First-principles data

According to scalar-relativistic r2SCAN, the Mg–Sn pair (neutral atoms, isolated) (lowest-energy electronic state found) has a highest occupied orbital energy (0.2 Å apart) of -2.83 eV, a highest occupied orbital energy (0.25 Å apart) of -3.30 eV, a highest occupied orbital energy (0.3 Å apart) of -4.55 eV, a highest occupied orbital energy (0.35 Å apart) of -6.72 eV, a highest occupied orbital energy (0.4 Å apart) of -6.57 eV and a highest occupied orbital energy (0.45 Å apart) of -6.00 eV.
At the scalar-relativistic r2SCAN level, the Kr–Cs pair (neutral atoms, isolated) (lowest-energy electronic state found) shows a highest occupied orbital energy (3.5 Å apart) of -2.20 eV and a highest occupied orbital energy (3.75 Å apart) of -2.22 eV.
At the scalar-relativistic r2SCAN level, the Ca–Bi pair (neutral atoms, isolated) (lowest-energy electronic state found) shows a highest occupied orbital energy (2.2 Å apart) of -3.85 eV, a highest occupied orbital energy (2.4 Å apart) of -3.94 eV and a highest occupied orbital energy (2.6 Å apart) of -3.69 eV.
At the scalar-relativistic r2SCAN level, the Ca–Lu pair (neutral atoms, isolated) (lowest-energy electronic state found) shows a highest occupied orbital energy (1.3 Å apart) of -3.17 eV, a highest occupied orbital energy (1.4 Å apart) of -3.00 eV, a highest occupied orbital energy (1.5 Å apart) of -2.68 eV, a highest occupied orbital energy (1.6 Å apart) of -2.38 eV, a highest occupied orbital energy (1.8 Å apart) of -2.10 eV and a highest occupied orbital energy (2 Å apart) of -2.49 eV.
At the scalar-relativistic r2SCAN level, an isolated pair of neutral S and Ba atoms (lowest electronic state found) shows a highest occupied orbital energy (0.25 Å apart) of -3.86 eV, a highest occupied orbital energy (0.3 Å apart) of -3.35 eV, a highest occupied orbital energy (0.35 Å apart) of -3.71 eV, a highest occupied orbital energy (0.4 Å apart) of -3.86 eV, a highest occupied orbital energy (0.45 Å apart) of -3.82 eV and a highest occupied orbital energy (0.5 Å apart) of -4.09 eV.
According to scalar-relativistic r2SCAN, the He–Ag pair (neutral atoms, isolated) (lowest-energy electronic state found) has a highest occupied orbital energy (0.7 Å apart) of -3.60 eV, a highest occupied orbital energy (0.8 Å apart) of -3.68 eV, a highest occupied orbital energy (0.9 Å apart) of -3.75 eV, a highest occupied orbital energy (1 Å apart) of -3.82 eV, a highest occupied orbital energy (1.1 Å apart) of -3.88 eV and a highest occupied orbital energy (1.2 Å apart) of -3.93 eV.
According to scalar-relativistic r2SCAN, the Cu–Cd pair (neutral atoms, isolated) (lowest-energy electronic state found) has a highest occupied orbital energy (0.7 Å apart) of -4.38 eV, a highest occupied orbital energy (0.8 Å apart) of -5.25 eV, a highest occupied orbital energy (0.9 Å apart) of -5.63 eV, a highest occupied orbital energy (1 Å apart) of -5.50 eV, a highest occupied orbital energy (1.1 Å apart) of -4.35 eV and a highest occupied orbital energy (1.2 Å apart) of -3.72 eV.
At the scalar-relativistic r2SCAN level, the Sc–Ni pair (neutral atoms, isolated) (lowest-energy electronic state found) shows a highest occupied orbital energy (0.5 Å apart) of -4.51 eV, a highest occupied orbital energy (0.6 Å apart) of -3.02 eV, a highest occupied orbital energy (0.7 Å apart) of -2.78 eV, a highest occupied orbital energy (0.8 Å apart) of -2.82 eV, a highest occupied orbital energy (0.9 Å apart) of -2.92 eV and a highest occupied orbital energy (1 Å apart) of -2.99 eV.
At the scalar-relativistic r2SCAN level, the Cl–Tl pair (neutral atoms, isolated) (lowest-energy electronic state found) shows a highest occupied orbital energy (0.7 Å apart) of -3.59 eV, a highest occupied orbital energy (0.8 Å apart) of -3.50 eV, a highest occupied orbital energy (0.9 Å apart) of -3.62 eV, a highest occupied orbital energy (1 Å apart) of -3.79 eV, a highest occupied orbital energy (1.1 Å apart) of -3.91 eV and a highest occupied orbital energy (1.2 Å apart) of -4.01 eV.
According to scalar-relativistic r2SCAN, an isolated pair of neutral Ge and In atoms (lowest electronic state found) has a highest occupied orbital energy (2.4 Å apart) of -4.83 eV.
At the scalar-relativistic r2SCAN level, the Sr–Bi pair (neutral atoms, isolated) (lowest-energy electronic state found) shows a highest occupied orbital energy (1.4 Å apart) of -3.40 eV, a highest occupied orbital energy (1.5 Å apart) of -3.39 eV, a highest occupied orbital energy (1.6 Å apart) of -3.38 eV, a highest occupied orbital energy (1.8 Å apart) of -3.40 eV, a highest occupied orbital energy (2 Å apart) of -3.55 eV and a highest occupied orbital energy (2.2 Å apart) of -3.87 eV.
At the scalar-relativistic r2SCAN level, the Cl–Ge pair (neutral atoms, isolated) (lowest-energy electronic state found) shows a highest occupied orbital energy (0.2 Å apart) of -4.41 eV, a highest occupied orbital energy (0.25 Å apart) of -4.43 eV, a highest occupied orbital energy (0.3 Å apart) of -4.43 eV, a highest occupied orbital energy (0.35 Å apart) of -4.60 eV, a highest occupied orbital energy (0.4 Å apart) of -3.73 eV and a highest occupied orbital energy (0.45 Å apart) of -2.87 eV.
At the scalar-relativistic r2SCAN level, the Li–Cu pair (neutral atoms, isolated) (lowest-energy electronic state found) shows a highest occupied orbital energy (0.07 Å apart) of -4.40 eV, a highest occupied orbital energy (0.1 Å apart) of -4.35 eV, a highest occupied orbital energy (0.125 Å apart) of -4.31 eV, a highest occupied orbital energy (0.15 Å apart) of -4.25 eV, a highest occupied orbital energy (0.2 Å apart) of -4.12 eV and a highest occupied orbital energy (0.25 Å apart) of -4.01 eV.
According to scalar-relativistic r2SCAN, an isolated pair of neutral Ni and I atoms (lowest electronic state found) has a highest occupied orbital energy (2.2 Å apart) of -5.46 eV.
At the scalar-relativistic r2SCAN level, the Na–Lu pair (neutral atoms, isolated) (lowest-energy electronic state found) shows a highest occupied orbital energy (0.6 Å apart) of -2.55 eV, a highest occupied orbital energy (0.7 Å apart) of -3.40 eV, a highest occupied orbital energy (0.8 Å apart) of -3.89 eV, a highest occupied orbital energy (0.9 Å apart) of -3.79 eV, a highest occupied orbital energy (1 Å apart) of -3.07 eV and a highest occupied orbital energy (1.1 Å apart) of -2.64 eV.
According to scalar-relativistic r2SCAN, an isolated pair of neutral O and Co atoms (lowest electronic state found) has a highest occupied orbital energy (0.4 Å apart) of -6.07 eV, a highest occupied orbital energy (0.45 Å apart) of -5.15 eV, a highest occupied orbital energy (0.5 Å apart) of -5.05 eV, a highest occupied orbital energy (0.6 Å apart) of -4.97 eV, a highest occupied orbital energy (0.7 Å apart) of -4.85 eV and a highest occupied orbital energy (0.8 Å apart) of -4.72 eV.
At the scalar-relativistic r2SCAN level, the N–Y pair (neutral atoms, isolated) (lowest-energy electronic state found) shows a highest occupied orbital energy (0.45 Å apart) of -3.82 eV, a highest occupied orbital energy (0.5 Å apart) of -3.49 eV, a highest occupied orbital energy (0.6 Å apart) of -3.10 eV, a highest occupied orbital energy (0.7 Å apart) of -2.76 eV, a highest occupied orbital energy (0.8 Å apart) of -2.21 eV and a highest occupied orbital energy (0.9 Å apart) of -2.76 eV.
At the scalar-relativistic r2SCAN level, an isolated pair of neutral S and Ge atoms (lowest electronic state found) shows a highest occupied orbital energy (0.2 Å apart) of -4.03 eV, a highest occupied orbital energy (0.25 Å apart) of -3.99 eV, a highest occupied orbital energy (0.3 Å apart) of -3.70 eV, a highest occupied orbital energy (0.35 Å apart) of -3.60 eV, a highest occupied orbital energy (0.4 Å apart) of -3.90 eV and a highest occupied orbital energy (0.45 Å apart) of -3.51 eV.
At the scalar-relativistic r2SCAN level, the Rb–Sb pair (neutral atoms, isolated) (lowest-energy electronic state found) shows a highest occupied orbital energy (2.2 Å apart) of -3.65 eV, a highest occupied orbital energy (2.4 Å apart) of -3.39 eV, a highest occupied orbital energy (2.6 Å apart) of -3.16 eV, a highest occupied orbital energy (2.8 Å apart) of -2.98 eV and a highest occupied orbital energy (3 Å apart) of -3.04 eV.
According to scalar-relativistic r2SCAN, the B–Ni pair (neutral atoms, isolated) (lowest-energy electronic state found) has a highest occupied orbital energy (0.35 Å apart) of -4.92 eV, a highest occupied orbital energy (0.4 Å apart) of -4.89 eV, a highest occupied orbital energy (0.45 Å apart) of -4.84 eV, a highest occupied orbital energy (0.5 Å apart) of -4.79 eV, a highest occupied orbital energy (0.6 Å apart) of -4.19 eV and a highest occupied orbital energy (0.7 Å apart) of -3.73 eV.
At the scalar-relativistic r2SCAN level, the C–Sb pair (neutral atoms, isolated) (lowest-energy electronic state found) shows a highest occupied orbital energy (0.2 Å apart) of -3.35 eV, a highest occupied orbital energy (0.25 Å apart) of -3.88 eV, a highest occupied orbital energy (0.3 Å apart) of -3.64 eV, a highest occupied orbital energy (0.35 Å apart) of -2.80 eV, a highest occupied orbital energy (0.4 Å apart) of -1.37 eV and a highest occupied orbital energy (0.45 Å apart) of -2.94 eV.
At the scalar-relativistic r2SCAN level, the Pd–Lu pair (neutral atoms, isolated) (lowest-energy electronic state found) shows a highest occupied orbital energy (1.4 Å apart) of -3.27 eV, a highest occupied orbital energy (1.5 Å apart) of -3.29 eV, a highest occupied orbital energy (1.6 Å apart) of -3.30 eV, a highest occupied orbital energy (1.8 Å apart) of -3.36 eV, a highest occupied orbital energy (2 Å apart) of -3.44 eV and a highest occupied orbital energy (2.2 Å apart) of -3.52 eV.
According to scalar-relativistic r2SCAN, an isolated pair of neutral N and K atoms (lowest electronic state found) has a highest occupied orbital energy (1.4 Å apart) of -4.55 eV, a highest occupied orbital energy (1.5 Å apart) of -4.37 eV, a highest occupied orbital energy (1.6 Å apart) of -4.21 eV, a highest occupied orbital energy (1.8 Å apart) of -3.27 eV, a highest occupied orbital energy (2 Å apart) of -2.80 eV and a highest occupied orbital energy (2.2 Å apart) of -2.45 eV.
According to scalar-relativistic r2SCAN, the Ti–Ni pair (neutral atoms, isolated) (lowest-energy electronic state found) has a highest occupied orbital energy (1.1 Å apart) of -3.21 eV, a highest occupied orbital energy (1.2 Å apart) of -3.13 eV, a highest occupied orbital energy (1.3 Å apart) of -3.43 eV, a highest occupied orbital energy (1.4 Å apart) of -3.50 eV, a highest occupied orbital energy (1.5 Å apart) of -3.53 eV and a highest occupied orbital energy (1.6 Å apart) of -3.55 eV.
According to scalar-relativistic r2SCAN, the P–Mo pair (neutral atoms, isolated) (lowest-energy electronic state found) has a highest occupied orbital energy (0.2 Å apart) of -4.37 eV, a highest occupied orbital energy (0.25 Å apart) of -4.43 eV, a highest occupied orbital energy (0.3 Å apart) of -4.42 eV, a highest occupied orbital energy (0.35 Å apart) of -4.36 eV, a highest occupied orbital energy (0.4 Å apart) of -3.58 eV and a highest occupied orbital energy (0.45 Å apart) of -3.45 eV.
At the scalar-relativistic r2SCAN level, the O–Ar pair (neutral atoms, isolated) (lowest-energy electronic state found) shows a highest occupied orbital energy (0.1 Å apart) of -3.08 eV, a highest occupied orbital energy (0.125 Å apart) of -2.17 eV, a highest occupied orbital energy (0.15 Å apart) of -1.75 eV, a highest occupied orbital energy (0.2 Å apart) of -1.75 eV, a highest occupied orbital energy (0.25 Å apart) of -2.08 eV and a highest occupied orbital energy (0.3 Å apart) of -2.35 eV.
At the scalar-relativistic r2SCAN level, the He–Ir pair (neutral atoms, isolated) (lowest-energy electronic state found) shows a highest occupied orbital energy (0.35 Å apart) of -6.56 eV, a highest occupied orbital energy (0.4 Å apart) of -6.59 eV, a highest occupied orbital energy (0.45 Å apart) of -6.60 eV, a highest occupied orbital energy (0.5 Å apart) of -6.61 eV, a highest occupied orbital energy (0.6 Å apart) of -6.38 eV and a highest occupied orbital energy (0.7 Å apart) of -6.14 eV.
At the scalar-relativistic r2SCAN level, an isolated pair of neutral Ba and Lu atoms (lowest electronic state found) shows a highest occupied orbital energy (2.6 Å apart) of -2.47 eV and a highest occupied orbital energy (2.8 Å apart) of -2.49 eV.
According to scalar-relativistic r2SCAN, the As–Pd pair (neutral atoms, isolated) (lowest-energy electronic state found) has a highest occupied orbital energy (0.7 Å apart) of -5.05 eV, a highest occupied orbital energy (0.8 Å apart) of -5.59 eV, a highest occupied orbital energy (0.9 Å apart) of -5.42 eV, a highest occupied orbital energy (1 Å apart) of -4.83 eV, a highest occupied orbital energy (1.1 Å apart) of -5.21 eV and a highest occupied orbital energy (1.2 Å apart) of -5.10 eV.
At the scalar-relativistic r2SCAN level, the H–Ge pair (neutral atoms, isolated) (lowest-energy electronic state found) shows a highest occupied orbital energy (0.25 Å apart) of -6.02 eV, a highest occupied orbital energy (0.3 Å apart) of -6.01 eV, a highest occupied orbital energy (0.35 Å apart) of -5.98 eV, a highest occupied orbital energy (0.4 Å apart) of -5.94 eV, a highest occupied orbital energy (0.45 Å apart) of -5.88 eV and a highest occupied orbital energy (0.5 Å apart) of -5.80 eV.
At the scalar-relativistic r2SCAN level, the B–Cs pair (neutral atoms, isolated) (lowest-energy electronic state found) shows a highest occupied orbital energy (0.2 Å apart) of -2.31 eV, a highest occupied orbital energy (0.25 Å apart) of -2.99 eV, a highest occupied orbital energy (0.3 Å apart) of -2.38 eV, a highest occupied orbital energy (0.35 Å apart) of -2.86 eV, a highest occupied orbital energy (0.4 Å apart) of -2.20 eV and a highest occupied orbital energy (0.5 Å apart) of -2.89 eV.
According to scalar-relativistic r2SCAN, the K–Se pair (neutral atoms, isolated) (lowest-energy electronic state found) has a highest occupied orbital energy (1.1 Å apart) of -2.66 eV, a highest occupied orbital energy (1.2 Å apart) of -2.66 eV, a highest occupied orbital energy (1.3 Å apart) of -2.66 eV, a highest occupied orbital energy (1.4 Å apart) of -2.69 eV, a highest occupied orbital energy (1.5 Å apart) of -2.65 eV and a highest occupied orbital energy (1.6 Å apart) of -2.70 eV.